InGaZnO4 (amorphous), one Kr atom, at one cell's bottleneck, in a ring of 3 Ga, 2 In, 1 Zn and 6 O atoms, centred 0.95 Å from the nearest atom of the undisturbed glass, closest contact Kr to Zn 2.45 Å; r2SCAN+rVV10 (remark: not checked against measurements; a learned potential made the glass; bonds of the glass change; one of the path's saddles is unconfirmed, so the barrier may be too low; a lower path may be missing); barrier to permeation (highest point of the easiest path through the glass, relative to the free gas): 4.25 eV; zero-point correction to the barrier to permeation: 0.02 eV
ordered Ga0.5Al0.5Sb (P-4m2), hafnium replacing gallium (HfGa), chemically ordered alloy; DD-RSH-CAM (remark: spin-orbit coupling matters here, and is left out; less sure for a partly filled d or f shell; this method missed its lab check); transition level above valence band (+1/0): 0.80 eV; transition level below conduction band (+1/0): 0.36 eV
GeO2 (amorphous), reaction Ge-O + CH3OH → Ge-OCH3 + H-O of one molecule with one Ge-O bond, single 1.77 Å bond picked for low TS energy, attacked Ge 4-fold coordinated by O, leaving O 2-fold coordinated by Ge, bond angle at that O 124°; r2SCAN+rVV10 (remark: this method missed its lab check on reaction energies; a learned potential made the glass); free energy of reaction (each gas at 1 bar, 25 °C): -0.10 eV; free energy of reaction (each gas at 1 bar, 400 °C): 0.53 eV; free energy of reaction (each gas at 1 bar, 900 °C): 1.32 eV
nitrogen-doped 2H-MoS2 (P63/mmc) at a doping level of 5.8×10²⁰ atoms/cm³ (1.56% S-site substitution), layered bulk, neutral dopants in a periodic supercell, undoped r2SCAN+rVV10 lattice parameters, without SOC; LAK on r2SCAN+rVV10 geometries (remark: the same calculation in HSE06 missed its lab check); calculated change in the band gap on doping (between the host-like band edges): -0.090 eV
gaseous Ru(chd)(CO)2, name: dicarbonyl(1,3-cyclohexadiene)ruthenium; binary-encounter-Bethe (BEB) theory on G0W0 levels//ωB97X-D3(BJ) (remark: not checked against measurements); peak total electron-impact ionization cross section: 28.3 Å²; electron energy at the peak of the ionization cross section: 76 eV
cleavage of the Si–N bond by aqueous H2PO4⁻ in the Si(CH3)2(NH2)-NHSiH3 cluster model of SiCN, associative pathway, 3 additional explicit waters, etchant concentration 1 mol/L; ωB97M-V/SMD//B3LYP-D4 (remark: this method missed its lab check; the change with temperature is unreliable; ωB97M-V's Si-N barriers are far below those from measured etch rates); Gibbs energy barrier at 80 °C (largest rise from the reactants or any minimum reached first): 50.9 kJ/mol; log10 of the Eyring rate per bond in s⁻¹ (80 °C, 1 mol/L of etchant): 5.3; Gibbs energy barrier at 160 °C (largest rise from the reactants or any minimum reached first): 66.3 kJ/mol; log10 of the Eyring rate per bond in s⁻¹ (160 °C, 1 mol/L of etchant): 5.0
reaction in which HF2⁻ cleaves the Ti–N bond of TiF3-NH2, a model fragment of an oxidised titanium nitride surface, in an aqueous medium, extra explicit waters: 3, etchant: 1 M, path: new group binds to the metal first; ωB97M-V/SMD//B3LYP-D4 (remark: this method missed its lab check; the change with temperature is unreliable; another path, with a much lower barrier, may be taken instead; the metal has fewer neighbors than in many solids, so may react far more easily than its film; the metal may hold too few waters; ωB97M-V's barriers on metals are below measured ones); Gibbs energy barrier at 80 °C (largest rise from the reactants or any minimum reached first): 45.5 kJ/mol; log10 of the Eyring rate per bond in s⁻¹ (80 °C, 1 mol/L of etchant): 6.1
α-Ga2O3 in space group R-3c with H on 1.04% of its O sites, N(H) = 6.5×10²⁰ cm⁻³, regularly spaced neutral dopants, constrained to the pristine r2SCAN cell, no SO coupling; r2SCAN meta-GGA (remark: not checked against measurements); number of free electrons per dopant: 1
pristine (100) facet of MgO, one impact of a neutral 25 eV Ar atom, incident along the normal, aimed at a point 0.1 Å from the highest Mg atom, on a line that passes 0.10 Å from Mg at the top and 0.09 Å from O 2.1 Å below the top, slab at 0 K, depths below the host's highest atom, negative above it; r2SCAN molecular dynamics (remark: one trajectory, not a mean); depth of the projectile (at 1.2 fs): -4.02 Å; depth of the projectile (at 7.1 fs): -3.37 Å; depth of the projectile (at 13 fs): -2.72 Å; depth of the projectile (at 18.9 fs): -2.07 Å; depth of the projectile (at 25.3 fs): -1.43 Å; depth of the projectile (at 26.8 fs): -1.32 Å
hydroxylated α-cristobalite SiO2(101) (single silanols, 4.9 OH/nm²), loss peak (mostly the O-H stretch of weakly hydrogen-bonded OH bonded to Si) in the infrared difference spectrum (after less before, reacting groups only, field normal to the surface, 20 cm-1 line width) of the step O-SiMe3* + ZrCp(NMe2)3 → O-Zr(C5H5)(NMe2)2* + SiMe3(NMe2) (earlier: SiMe3(NMe2) binds at O-H and loses NMe2 as HNMe2), cell area 1.6 nm²; r2SCAN+rVV10 (remark: such values missed their lab check in r2SCAN+rVV10; the product may have lower forms); harmonic wavenumber: 3695 cm-1
beta-Ga2O3 (C2/m), Be on Ga's site next to Li on Ga's site, charge 0, spin 1/2, on the Ga site with 4 O at a mean 1.84 Å and the Ga site with 4 O at a mean 1.84 Å, about C1 symmetry, nucleus: Be with 3 O at 1.61 to 1.65 Å, part of the defect, 3.09 Å from the atom with the most spin; HSE06 hybrid DFT; principal ⁹Be hyperfine value (smallest in size): 0.50 MHz; principal ⁹Be hyperfine value (middle in size): 2.34 MHz; principal ⁹Be hyperfine value (largest in size): 2.89 MHz
NbAl3 (I4/mmm), D022 structure, in shear on (110) along [1-10], other stresses relaxed; r2SCAN meta-GGA; true shear stress (at 1.4% shear strain): 1.16 GPa; true shear stress (at 3.5% shear strain): 2.90 GPa; true shear stress (at 7% shear strain): 5.74 GPa; true shear stress (at 10.5% shear strain): 8.38 GPa; true shear stress (at 14% shear strain): 10.6 GPa; true shear stress (at 17.5% shear strain): 12.3 GPa
InN (P63mc) with Sn on 1.39% of the In sites (4.5×10²⁰ cm⁻³), periodic array of neutral dopants, at the undoped r2SCAN lattice, no spin-orbit coupling; TASK on r2SCAN geometries (remark: the same calculation in HSE06 missed its lab check); optical effective mass along c (undoped host with as many electrons in rigid bands): 0.288 m_e; optical effective mass perpendicular to c (undoped host with as many electrons in rigid bands): 0.318 m_e
CuAl2 (I4/mcm), antimony replacing aluminum (SbAl); r2SCAN meta-GGA; magnetic moment of Sb: 0 μB; relaxation volume: 9.9 Å³; shortest Sb-Cu distance: 2.64 Å; shortest Sb-Al distance: 2.74 Å
adsorption structure of CF on unterminated cubic TaN(100), distorted, molecular adsorbate, areal density 0.65 nm⁻²; vdW-DF2 (remark: the same calculation in r2SCAN+rVV10 missed its lab check; the clean slab has a lower form in this method; distant slab atoms move, so it may depend on the cell's size; the thin slab distorts; the surface is metastable, as it has a lower form; at best metastable, as a reacted form is lower in r2SCAN+rVV10); adsorption energy (negative if bound): -3.30 eV
Ru (P63/mmc), in shear on (0001) along [2-1-10], other stresses relaxed; r2SCAN meta-GGA; shear modulus (at small strain): 199 GPa
Si0.5Ge0.5(100), with OH on each dimer's Si and H on its Ge, on alternate sides of the row, band of the Ge-H stretch of GeH bonded to three Si (one mode per cell) at the reacting site before the step O-H* + HfCl4 → O-HfCl3* + HCl, cell area 1.2 nm²; DFT (PBEsol) (remark: not checked against measurements; one random arrangement of the alloy); infrared intensity (per cell, field normal to the surface): 26 km/mol
an extra Zr atom in amorphous Si3N4, charge +2, Fermi level at mid-gap, mean over cells' lowest sites; DD-PBE0 on r2SCAN geometries (remark: not checked against measurements; a learned potential made the glass; the guest binds to a flaw of the glass in some cells); solution energy (against a free Zr atom): -5.74 eV
layered hexagonal AlN co-doped with 8.33 cat% Mg and 4.17 cat% V, held flat, fully relaxed Al42Mg4V2N48 supercell, one special quasi-random structure; r2SCAN+rVV10; effective coordination number of Al: 4.7; mean bond length of Al: 1.946 Å; effective coordination number of Mg: 4.9; mean bond length of Mg: 2.073 Å; effective coordination number of V: 4.2; mean bond length of V: 1.872 Å
adsorbate-free Mo(110), surface Mo atom (bonded to H and 10 Mo, and to C of the adsorbate; 0.1 Å above the adsorbate-free surface's top heavy atom) beside intact adsorbed Ta(NtBu)(NEt2)3, surface concentration Γ = 0.65 nm⁻²; RPBE ΔSCF on r2SCAN+rVV10 geometries (remark: its lab check passed, but had no case like this); core-level Mo 3d5/2 binding energy (from the Fermi level, calibrated to one measured line): 227.70 eV; core-level Mo 3d5/2 binding-energy shift (relative to the substrate's own line): -0.20 eV
h-BN (P63/mmc), complex of a boron antisite on the nitrogen site and a nitrogen antisite on the boron site (BN–NB), at the measured lattice, charge 0, atom: N with 2 B at 1.34 to 1.47 Å and 1 N at 1.43 Å, part of the defect; HSE06 ΔSCF on r2SCAN geometries (remark: such values missed their lab check); core-level N 1s binding-energy shift (relative to the perfect crystal): 1.07 eV
a shorted capacitor of polar (Pca21) HfO2 (001) between Pt(111) electrodes, 8 cation planes thick, fcc Pt strained to fit the film, abrupt single-domain model, polarization counted from cubic fluorite; RPBE on r2SCAN+rVV10 geometries (remark: the same calculation in HSE06 missed its lab check; the electrode is strained by up to 6.2%; an electrode reconstructed); hole barrier (interface that the polarization points toward): 1.29 eV
SiO2 on the polar faces of 4H-SiC, Si atom (bonded to 3 C at 2.13 to 2.18 Å and 3 Si at 2.49 to 2.56 Å; 1.2 Å from the defect's centre; 3.4 Å into the 4H-SiC from the interface at the Si face (0001) of 4H-SiC) at a C vacancy (charge -2; 3.8 Å into the 4H-SiC from the interface at the Si face (0001) of 4H-SiC) in a stack; PBEsol ΔSCF on HSE06 geometries (remark: atoms' shifts narrowly missed their lab check; one small model of the interface; the frozen core made Si's shifts 12% too large in test molecules); core-level Si 2p binding-energy shift (relative to the same atom without the defect): -1.28 eV; initial-state part of the Si 2p shift (relative to the same atom without the defect): -0.77 eV; final-state (screening) part of the Si 2p shift (relative to the same atom without the defect): -0.51 eV
additional B atom in a-Ti60Ni40, averaged over the simulated samples; r2SCAN meta-GGA (remark: not checked against measurements; a site's energy may be too low, if the glass itself settled; a most stable site has a host atom moved to another place, and a lower one may have been missed; the chain of hops may not join up in DFT; a learned potential made the glass); zero-point correction to the activation energy of diffusion: -0.01 eV
ZrSi2 (Cmcm), tin diffusing interstitially, axis convention c < a < b; r2SCAN meta-GGA (remark: not checked against measurements); migration barrier (within the (010) plane): 2.01 eV; migration barrier (in all three dimensions): 2.95 eV; solution energy at the highest saddle (against bulk Sn): 5.84 eV
unmodified TiC (100) surface, ordered monolayer of the phosphonic acid C12H27O3P (R-PO(OH)2 → RPO3H* + ½ H2, R = dodecyl), coverage 3.06 molecules nm⁻², 2 per surface cell; r2SCAN+rVV10 on rev-vdW-DF2 geometries (remark: this kind of calculation missed its lab check; such changes were mostly too negative); change in work function on coating: -0.20 eV
AlH2(CH3)* → AlH(CH3)* + H* on the Al-terminated D0₂₃ ZrAl3(110) surface; harmonic transition-state theory on r2SCAN+rVV10//rev-vdW-DF2 (remark: the same calculation in rev-vdW-DF2 missed its lab check on barriers); log10 of the forward rate constant in s⁻¹ (200 °C): 9.8; log10 of the forward rate constant in s⁻¹ (300 °C): 10.5; log10 of the forward rate constant in s⁻¹ (400 °C): 11.0; log10 of the backward rate constant in s⁻¹ (300 °C, per site at unit coverages): 11.5; log10 of the reaction probability per collision from the gas (300 °C): 0.0
TiSi (Pnma), paired Ti and Si vacancies; RPBE + transition-state theory with r2SCAN vibrations (remark: the same calculation in r2SCAN missed its lab check on diffusion in compounds; the path runs obliquely to this direction); log10 of the defect's own diffusion coefficient in cm²/s at 300 °C (along c): -18.0
rearranged form of fluorinated rutile TiO2(110), with terminal F and bridging F, after replacing 5.2 O per nm² by 2 F each, removal of one surface atom as TiF4(g), 1.15 nm² cell; HSE06//r2SCAN+rVV10 (remark: not checked against measurements; a rebuilt layer, which a real surface needn't reach; an upper bound; sensitive to the slab's thickness); removal energy (at the easiest site found, with any ligands taken from the surface): 1.83 eV
Al(CH3)3_ad → Al(CH3)2_ad + CH3_ad on I-precovered Al3Ta(110) (Al-term., 5.7 I_ad/nm²), surface cell area 1.4 nm²; harmonic transition-state theory on r2SCAN+rVV10//rev-vdW-DF2 (remark: the same calculation in rev-vdW-DF2 missed its lab check on clean surfaces' barriers; any barrier to entering the layer is left out; only an estimate, as no saddle converged); log10 of the reaction probability per collision from the gas (300 °C, if the layer doesn't block it): -3.5
Al(C2H5)(hfac) adsorbed on Al/Cu-terminated η2-CuAl(001) (axes b < c < a), hfac: hexafluoroacetylacetonate; r2SCAN+rVV10//rev-vdW-DF2 (remark: the same calculation in rev-vdW-DF2 missed its lab check); formation energy (against Al(s), CH4(g), H2O(g), HF(g) and H2(g)): 7.15 eV
gaseous SbH2Ph, name: dihydrido(phenyl)antimony; binary-encounter-Bethe (BEB) theory on G0W0 levels//ωB97X-D3(BJ) (remark: not checked against measurements); total electron-impact ionization cross section at 10 eV: 0.395 Å²; total electron-impact ionization cross section at 12 eV: 1.65 Å²; total electron-impact ionization cross section at 15 eV: 4.32 Å²; total electron-impact ionization cross section at 20 eV: 8.81 Å²; total electron-impact ionization cross section at 30 eV: 14.9 Å²; total electron-impact ionization cross section at 50 eV: 19.2 Å²